crystal & space group & functional & calculated excess of the least direct gap over the band gap in LAK [eV] \\
\hline
Bi2GeS4 & R-3m & LAK & 0.00 \\